First-principles data

Crystal & Symmetry & Case & Method & Remark & Result \\
\hline
Zr4NO & I41md & (110) surface, 8.0 Å film & vdW-DF3-opt2 & doubtful: it includes the strain energy of another functional's geometry & specific surface energy 2.5 J/m^2 \\
Nowotny–Juza lithium zinc arsenide & - & (110) surface, 16.6 Å film & mTASK & - & valence band maximum below the vacuum level 4.0 eV \\